Simulation summary

Task: estimate the DFT-r2SCAN result for ScRh3B4 (P63/m).
Answer: Bader volume averaged over Sc sites 9.1 Å3, Bader volume averaged over Rh sites 14.9 Å3 and Bader volume averaged over B sites 7.6 Å3

Task: estimate the r2SCAN+rVV10 result for K8Bi2Te (Immm).
Answer: Bader volume averaged over K sites 26.2 Å3, Bader volume averaged over Bi sites 79.0 Å3 and Bader volume averaged over Te sites 74.1 Å3

Task: estimate the DFT-r2SCAN result for Ca2Au7Ge2 (C2/m, No. 12).
Answer: Bader volume averaged over Ca sites 13.7 Å3, Bader volume averaged over Au sites 23.4 Å3 and Bader volume averaged over Ge sites 18.3 Å3

Q: What does DFT-r2SCAN give for V3IrPt2 (Imma, No. 74)?
A: The Bader volume averaged over V sites is 9.6 Å3, the Bader volume averaged over Ir sites is 18.3 Å3 and the Bader volume averaged over Pt sites is 18.5 Å3.

Q: What does DFT-r2SCAN give for Zn3Ta14S24 (P1, No. 1)?
A: The Bader volume averaged over Zn sites is 13.3 Å3, the Bader volume averaged over Ta sites is 13.4 Å3 and the Bader volume averaged over S sites is 21.6 Å3.

Q: What does DFT-r2SCAN give for Sc3Pd4Al2 (P-3m1)?
A: The Bader volume averaged over Sc sites is 10.9 Å3, the Bader volume averaged over Pd sites is 23.1 Å3 and the Bader volume averaged over Al sites is 12.4 Å3.

Task: estimate the r2SCAN+rVV10 result for Cs2NpSe3 (C2/m).
Answer: Bader volume averaged over Cs sites 38.7 Å3, Bader volume averaged over Np sites 21.4 Å3 and Bader volume averaged over Se sites 38.9 Å3

Task: estimate the DFT-r2SCAN result for BaY2Ag3 (P4/mmm, No. 123).
Answer: Bader volume averaged over Ba sites 29.2 Å3, Bader volume averaged over Y sites 17.4 Å3 and Bader volume averaged over Ag sites 31.9 Å3